formula	space group	case	functional	remark	ΔE_f [eV]
intermetallic Pt₂PdAl	Fmmm, no. 69	neutral Pt vacancy defect (12-fold site), 32-atom cell, from the pure elements	DFT (PBEsol)	-	2.06
Pb₄Cd₃SnSe₈ (lead cadmium tin selenide)	Pm, no. 6	neutral Cd vacancy defect (site 3 of 3), 32-atom cell, from the pure elements	DFT (PBEsol)	-	1.10
SOD-zinc(II) oxide	-	neutral native O interstitial, 24-atom cell, Zn-rich	HSE06 hybrid DFT	doubtful: it includes the strain energy of another functional's geometry	4.48
intermetallic Ca₄CuGa	I422, no. 97	neutral interstitial O, 24-atom cell, from the pure elements	DFT-LDA	doubtful: it includes the strain energy of another functional's geometry	-5.75
As₃PSc₈Te₃	R-3m, no. 166	neutral Sc vacancy defect (5-fold site), 30-atom cell, from the pure elements	DFT (PBEsol)	-	2.45
Sr3CaAl8	Cm	neutral Al vacancy (site 2 of 4), 36-atom cell, from the pure elements	rev-vdW-DF2	doubtful: it includes the strain energy of another functional's geometry	1.29
BrIN₂Sr₄	R-3m, no. 166	neutral Sr vacancy defect (site 1 of 2), 32-atom cell, from the pure elements	r2SCAN+D4	doubtful: it includes the strain energy of another functional's geometry	4.49
intermetallic Mg₂ScAu₄Al	R-3m, no. 166	neutral Sc-on-Mg antisite defect, 32-atom cell, from the pure elements	OFR2	doubtful: it includes the strain energy of another functional's geometry	-0.64
Ti5WRu4	P4/mmm	neutral W vacancy, 40-atom cell, from the pure elements	PET-OMAD-S (machine-learned potential)	-	1.76
BiLaO₂Te	I4mm, no. 107	neutral La vacancy defect, 25-atom cell, from the pure elements	r2SCAN meta-GGA	doubtful: the cell, or its vacuum, may be too small for this result	9.09
S₂Te₂Y₃	P-1, no. 2	neutral Y vacancy defect (next to 4 S and 2 Te), 35-atom cell, from the pure elements	PET-OMat-S (machine-learned potential)	-	2.19
Ti₃Ta₂Ge₃ (titanium tantalum germanide)	P6₃/mcm, no. 193	neutral Ta vacancy defect, 32-atom cell, from the pure elements	DFT (PBEsol)	-	1.51
Hf3ZrS5Te3	P3m1	neutral S interstitial, 48-atom cell, from the pure elements	rev-vdW-DF2	doubtful: it includes the strain energy of another functional's geometry	1.07
Ga8As7Sb	P3m1	neutral As interstitial, 48-atom cell, from the pure elements	r2SCAN+D3(BJ)-ATM	-	3.02
FS₂SnSr	P4/nmm, no. 129	neutral S-on-Sn antisite defect, 40-atom cell, from the pure elements	SCAN+rVV10	doubtful: it includes the strain energy of another functional's geometry	1.70
intermetallic Mg₄NiCu₂	R-3m, no. 166	neutral native Cu interstitial, 28-atom cell, from the pure elements	r2SCAN meta-GGA	-	-0.22
intermetallic MgSc₂Au₄In	R-3m, no. 166	neutral In-on-Au antisite defect (next to 6 Au, 1 In, 3 Mg and 4 Sc), 32-atom cell, from the pure elements	rev-vdW-DF2	doubtful: it includes the strain energy of another functional's geometry	0.90
NbRu₃Ge₂ (niobium ruthenium germanide)	P4/mmm, no. 123	neutral Ru vacancy defect (13-fold site), 24-atom cell, from the pure elements	r2SCAN meta-GGA	-	1.69
HfTiSi2O8	C222	neutral Hf vacancy, 48-atom cell, from the pure elements	r2SCAN+D3(BJ)-ATM	-	15.72
intermetallic CaPdGa₁₁	P-1, no. 2	neutral Ga vacancy defect (10-fold site), 26-atom cell, from the pure elements	rev-vdW-DF2	doubtful: it includes the strain energy of another functional's geometry	-0.29
YAlSi₂ (yttrium aluminum silicide)	P-3m1, no. 164	neutral Si vacancy defect (3-fold site), 32-atom cell, from the pure elements	r2SCAN meta-GGA	doubtful	-0.22
Zr₄Co₇Ge₆ (zirconium cobalt germanide)	Im-3m, no. 229	neutral Zr vacancy defect, 34-atom cell, from the pure elements	SevenNet-0 (machine-learned potential)	-	3.21
intermetallic Ta₂CrMn₈Al	P3m1, no. 156	neutral Mn vacancy defect (next to 6 Mn), 36-atom cell, from the pure elements	r2SCAN meta-GGA	doubtful	2.81
intermetallic Hf₃FeCo₂	P-3m1, no. 164	neutral Co-on-Hf antisite defect (next to 4 Co and 4 Fe), 36-atom cell, from the pure elements	r2SCAN+rVV10	doubtful: it includes the strain energy of another functional's geometry	1.72
Al₃AsIn₃P₅	P1, no. 1	neutral P vacancy defect (site 4 of 5), 24-atom cell, from the pure elements	AM05	doubtful: it includes the strain energy of another functional's geometry	3.06
ZrTiCu₂Si₄ (zirconium titanium copper silicide)	P4mm, no. 99	neutral Cu-on-Zr antisite defect, 32-atom cell, from the pure elements	PET-OMAD-S (machine-learned potential)	-	3.65
BiFeAl2O6	R3	neutral O vacancy (3-fold site), 40-atom cell, from the pure elements	HSE06 hybrid DFT	not the ground state; doubtful: it includes the strain energy of another functional's geometry	3.40
ZrPtSi₂ (zirconium platinum silicide)	P2₁/m, no. 11	neutral Si vacancy defect (8-fold site), 32-atom cell, from the pure elements	r2SCAN+D3(BJ)-ATM+SOC	doubtful: it includes the strain energy of another functional's geometry	1.81
PSe₃Te₄Y₈	R-3m, no. 166	neutral interstitial He, 32-atom cell, from the pure elements	PET-MAD-S 1.6 (machine-learned potential)	-	1.53
MgZr3Ni8	Cm	neutral Ni vacancy (site 4 of 4), 36-atom cell, from the pure elements	r2SCAN meta-GGA	-	2.37
Cd5ZnS2Se4	Cm	neutral S vacancy (site 1 of 2), 36-atom cell, from the pure elements	HSE06 hybrid DFT	doubtful: it includes the strain energy of another functional's geometry	3.00
WTiC₂ (tungsten titanium carbide)	Pmm2, no. 25	neutral Ti-on-W antisite defect, 32-atom cell, from the pure elements	r2SCAN+D3(BJ)-ATM+SOC	doubtful: it includes the strain energy of another functional's geometry	-0.57